First-principles data

At the r2SCAN ΔSCF level, S_N in GaN (gallium nitride) (charge +1, atom: Ga with 3 N at 1.91 Å and 1 S at 2.25 Å, 2.3 Å from the defect) (remark: such values missed their lab check, which had only other elements) shows a Ga 2p XPS chemical shift relative to the defect-free host of 0.73 eV, an initial-state contribution to the Ga 2p core-level shift relative to the perfect crystal of 0.86 eV and a ΔEB(Ga 2p) due to final-state effects (vs. the pristine host) of -0.13 eV.
According to LAK ΔSCF on r2SCAN geometries, a Ga atom (with a share of the trapped electrons; neighbours O at 1.84, 1.89 and 1.92 Å; nearest metal In at 2.62 Å; 3.68 Å from the defect) at interstitial H (charge -1; as a hydroxyl; nearest metals Ga at 2.4 Å, Zn at 2.5 Å, In at 2.5 Å, Zn at 3.0 Å and In at 3.0 Å) in amorphous InGaZnO4 of low density (4.75 g/cm³) (remark: not checked against measurements; a learned potential made the glass; it may ionize in a larger cell; metals trap two of the electrons, and in HSE06 such forms are almost never as stable as charge +1; without the cell's charged background, about 0.2 eV higher per unit of positive charge) has a Ga 2p core-level binding energy shift relative to the Ga average in the defect-free film of -0.99 eV.
At the LAK ΔSCF on r2SCAN geometries level, a Ga atom (neighbours O at 1.87, 2.00, 2.05 and 2.06 Å; H at 1.52 Å; nearest metal Ga at 3.03 Å; 1.52 Å from the defect) at an O vacancy holding one H (charge -1; as H on metal; the missing O was bonded to 3 Ga; nearest metals Ga at 1.1 Å, Ga at 1.6 Å, Ga at 2.5 Å, Ga at 3.1 Å and Ga at 3.4 Å) in Ga₂O₃ in the amorphous phase (remark: not checked against measurements; a learned potential made the glass; metals trap two of the electrons, and in HSE06 such forms are almost never as stable as charge +1; without the cell's charged background, about 0.2 eV higher per unit of positive charge) shows a Ga 2p core-level binding energy shift relative to the Ga average in the defect-free film of -0.48 eV.
According to HSE06 ΔSCF, a Ga atom (bonded to 1 H at 1.61 Å and 3 N at 1.96 to 1.98 Å; 0.6 Å into the Al0.25Ga0.75N from the interface at the metal face (0001) of Al0.25Ga0.75N) in a stack of Si3N4 on the polar faces of Al0.25Ga0.75N (remark: atoms' shifts narrowly missed their lab check; one small model of the interface) has a Ga 2p core-level shift with respect to the mean binding energy in the Al₀.₂₅Ga₀.₇₅N interior of -0.11 eV.
According to r2SCAN ΔSCF, a Ga atom (neighbours O at 1.88, 1.90, 1.93, 1.95 and 2.12 Å; nearest metal In at 3.05 Å) in amorphous In-Ga-O with In:Ga = 3:1 (defect-free, quenched sample 1) (remark: not checked against measurements; a learned potential made the glass) has a Ga 2p core-level binding energy shift relative to the Ga average in the defect-free film of -0.33 eV.